- AgPt in Pmmn, no. 59, (010) surface plane, 11.8 Å thick film: PET-OMAD-S (machine-learned potential) (remark: doubtful: the cells may differ in a second way, such as a distortion that only some of them made, so their differences needn't come from the stated change) surface energy per unit area 1.2 J m⁻²